ωB97X-D3(BJ) gives gaseous Nb(NtBu)Cl⁻ (quartet, anion of: (tert-butylimido)chloroniobium) (remark: a ground state's spin is unsure) a Hirshfeld charge on Nb of 0.06 e, a NtBu Hirshfeld charge of -0.60 e, a Hirshfeld charge on Cl of -0.46 e, a Hirshfeld atomic spin population of niobium of 2.94, a Hirshfeld spin population on the NtBu ligand of 0.01 and a Hirshfeld atomic spin population of chlorine of 0.05. DLPNO-CCSD(T)/CBS//B3LYP-D4 plus ωB97M-V/SMD solvation predicts that water-induced Si–C bond rupture in a low-κ organosilicate modeled as a Si(CH₃)₃-CH₃ cluster in aqueous solution (direct mechanism in pure water, no adduct, 3 extra explicit H2O, alternative to the lowest-energy path found) (remark: this method missed its lab check) has a Δ‡G at 25 °C (greatest increase from the reactants or any preceding local minimum) of 249.3 kJ mol⁻¹. r2SCAN-D4/SMD//B3LYP-D4 predicts that the reaction Si(OCH₃)₃(CH₂CH₂CH₃) + H₂O → Si(OH)(OCH₃)₂(CH₂CH₂CH₃) + CH₃OH in aqueous solution (pure water as a continuum only, non-dissociated solutes at 1 mol/L) (remark: checked against only a few measurements) has a ΔG_rxn at 25 °C of -9.8 kJ mol⁻¹. ωB97M-V/SMD//B3LYP-D4 with no outer waters and a literature proton hydration energy predicts that the aqueous half-reaction [Cu(C3H3NS)(H2O)5]²⁺ + e⁻ ⇌ [Cu(C3H3NS)(H2O)3]⁺ + 2 H2O (ligand, in any protonation state: thiazole) (remark: this method missed its lab check; the method's mean absolute error on like measurements is 0.49 V) has an E⁰ vs. standard hydrogen electrode of 0.74 V. r2SCAN+rVV10 gives layered hexagonal (held flat) AlN with Hf on 6.25% of the cation sites and compensating vacancies on 2.08% of the cation sites (stress-free, one quasi-random Al44Hf3N48 cell) an average Bader charge of Al of 2.52 e, an average Bader charge of Hf of 2.35 e and an average Bader charge of N of -2.46 e. HSE predicts that wurtzite ZnO:Hf with 2.08% cation-site substitution and 2.08% of cation sites vacant for charge compensation (unstressed, disorder represented by a single Zn₄₆HfO₄₈ quasirandom cell) (remark: not checked against measurements) has an ε_⊥^S (static, E ⊥ c) of 8.28 and a static k value along c at fixed strain of 9.79. DD-PBE0 on HSE06 geometries predicts that substitutional Cu on the Ti site (CuTi) in antiferrodistortive TiSrO₃ (charge -1, spin 1, about C1 symmetry, nucleus: O with 1 Ti at 1.93 Å, 1 Cu at 1.97 Å and 4 Sr at 2.68 to 2.75 Å, 1.97 Å from the atom with the most spin, mean of 3 alike) (remark: some of the distortion may be the host's own) has an isotropic ¹⁷O HFCC of -29.0 MHz, an anisotropic part b of the ¹⁷O hyperfine interaction (A∥ = a_iso + 2b) of -13.0 MHz, an e²qQ/h for ¹⁷O of -4.59 MHz and a Voronoi spin population of the atom of 0.150 electrons. HSE06 ΔSCF gives a Si atom (bonded to 3 O at 1.62 to 1.66 Å and 1 Si at 2.47 Å; 1.3 Å from the defect's centre; 5.6 Å into the amorphous SiO2 from the interface) at an O vacancy (charge 0; 5.6 Å into the amorphous SiO2 from the interface) in a stack of SiO2 on Si0.75Ge0.25(001) strained to Si (remark: atoms' shifts narrowly missed their lab check; one small model of the interface; the alloy is an ordered stand-in; the frozen core made Si's shifts 12% too large in test molecules) a ΔE_B(Si 2p) relative to the same atom in the defect-free system of -0.56 eV. rev-vdW-DF2 gives atomic Ni adsorbed on Al/Ni-terminated NiAl(110) precovered with 6.4 CH per nm² (A = 0.94 nm²) (remark: the layer rearranges into a lower form than its reference) a shortest interfacial Ni–Al bond, adsorbate Ni to surface Al of 2.20 Å and a shortest nickel-nickel bond from adsorbate to surface of 2.46 Å. r2SCAN-D4//PBE0-D3(BJ) gives the gas-phase reaction Mo(CO)5(N2) → Mo(CO)4(N2) + CO (remark: this method missed its lab check) an enthalpy of bond dissociation at 298 K of 166.0 kJ mol⁻¹. ωB97M-V/C-PCM//B3LYP-D4 predicts that the aqueous reaction of the OH⁻ ion with Si(OH)₃-OB(OH)₂ (a model cluster for borosilicate glass) that breaks the Si–O bond (with 3 extra explicit water molecules and 1 M etchant, via an associative route) (remark: this method missed its lab check) has a Δ‡G at 25 °C (greatest increase from the reactants or any preceding local minimum) of 59.5 kJ mol⁻¹ and a per-bond log10 TST rate (rate in s⁻¹) for 1 M etchant at T = 25 °C of 2.4. detailed balance with unit sticking on optB88-vdW//rev-vdW-DF2 gives SiH₃OC(CH₃)(CHC(CH₃)(O))/CoSi₂(111) (Si-terminated) (remark: the same calculation in rev-vdW-DF2 missed its lab check on binding energies; a lower, chelated state may have been missed) a log₁₀ of the desorption rate coefficient in s⁻¹ at 200 °C of 5.9, a log₁₀ of the desorption rate coefficient in s⁻¹ at 300 °C of 8.2 and a log₁₀ of the desorption rate coefficient in s⁻¹ at 400 °C of 9.7. r2SCAN ΔSCF on HSE06 geometries predicts that a Si atom (bonded to 3 O at 1.62 to 1.64 Å and 1 Si at 2.41 Å; 1.2 Å from the defect's centre; 2.6 Å into the amorphous SiO2 from the interface) at an O vacancy (charge 0; 3.4 Å into the amorphous SiO2 from the interface) in a stack of SiO₂ on (110)-oriented Si (remark: atoms' shifts narrowly missed their lab check; one small model of the interface; the frozen core made Si's shifts 12% too large in test molecules) has a ΔE_B(Si 2p) relative to the same atom in the defect-free system of -0.59 eV. transition-state theory on optB88-vdW//r2SCAN+rVV10 predicts that MoCl5 adsorbed on a full inhibitor layer of butanal (bound by butanal → C4H7O* + H*; 3.8 per nm²), less one molecule per cell, on bare C54-phase TiSi₂(001) (1.57 nm² supercell, gas pressure 10 Pa) (remark: not checked against measurements; a better pose may have been missed; the slab has a lower form; with estimated vibrations) has a base-10 logarithm of the equilibrium fractional coverage of the intact adsorbate at 400 °C, without reactions of -1.3. r2SCAN-D4//ωB97X-D3(BJ) gives the gas-phase dissociative ionization e⁻ + ZnMe(iPr) → ZnMe⁺ + iPr + 2 e⁻ (remark: not checked against measurements) a thermodynamic energy threshold E_thr at 0 K of 9.85 eV. HSE gives an O vacancy near the interface of amorphous La2O3 on amorphous SiO2 (2.4 Å into the amorphous La2O3 from interface 1, total charge +1, reaction: H in the O vacancy → the vacancy + H on a nearby anion) (remark: one path at one site in one model; may include a change elsewhere in the stack; not checked against measurements) a barrier for the forward reaction of 2.54 eV, a barrier height for the reverse reaction of 0.86 eV and a reaction energy, ΔE of 1.69 eV. RPBE predicts that O in an interstitial position (Oᵢ) in NiSi₂ (No. 225) (remark: not checked against measurements; the real crystal may never be dilute in its defects) has a defect formation energy relative to the lowest-energy O site at the Ni-rich limit where a native defect becomes spontaneous of 0.00 eV, a defect formation energy relative to the lowest-energy O site at the Si-rich limit where a native defect becomes spontaneous of 0.92 eV and a ΔE_f relative to the most stable O site (midpoint chemical potentials) of 0.26 eV. r2SCAN-D4//ωB97X-D3(BJ) predicts that gaseous ZrO2 (name: zirconium dioxide) has an adiabatic ionisation potential (AIP) of 8.90 eV. ωB97M-V//PBE0-D3(BJ) predicts that gaseous ZrMe2 (remark: spin-contaminated; a ground state's spin is unsure) has a triplet energy relative to the singlet state of 0.9 kJ mol⁻¹. HSE06 on r2SCAN geometries gives an O atom (bonded to 3 In; 3.89 Å from the defect) at an O vacancy (charge 0; the missing O was bonded to 3 In; nearest metals In at 1.8 Å, In at 2.3 Å, In at 2.3 Å, In at 3.1 Å and In at 3.6 Å) in In-Ga-Zn oxide (amorphous, 10:1:1 metal atomic ratio) (remark: such values missed their lab check; a learned potential made the glass; it may ionize in a larger cell) a C_Q(¹⁷O) of 5.75 MHz. transition-state theory on r2SCAN-D4//ωB97M-V gives the gas-phase reaction MoBr4 + H2 → MoHBr3 + HBr (remark: not checked against measurements; the saddle lies below the separated products; oxidative addition wasn't searched) a log10 of the reaction frequency per molecule (s⁻¹) in 100 Pa of co-reactant at 200 °C of -7.7, a log10 of the reaction frequency per molecule (s⁻¹) in 100 Pa of co-reactant at 300 °C of -5.5 and a log10 of the reaction frequency per molecule (s⁻¹) in 100 Pa of co-reactant at 400 °C of -3.9. RPBE//rev-vdW-DF2 gives the reaction CF2C(O)O* → CFC(O)O* + F* on Ir(111) (remark: not checked against measurements) a reaction energy for separately adsorbed reactants and products of -0.25 eV. DD-r2SCAN predicts that substitutional Cu on the La site (CuLa) in hexagonal La₂O₃ (No. 164) (minimum-energy configuration at every charge state) (remark: not checked against measurements) has a relaxation volume for q = -1, E_F at the VBM of -4.6 Å^3 and a ΔV_rel (q = -1, E_F = E_C) of -5.1 Å^3. RPBE ΔSCF on r2SCAN+rVV10 geometries predicts that a C atom (bonded to 2 H, C and Ga; one of 3 alike) of intact adsorbed GaEt3 on Mo(110), with half a layer of O in threefold hollows (2×1) (coverage 0.89 per nm²) (remark: not checked against measurements; at best metastable, as a reacted form is lower) has a core-level C 1s binding-energy shift (relative to C bonded to 2 H, C and Ga in gaseous GaEt3, after adding the adsorbate-free surface's work function) of -1.45 eV.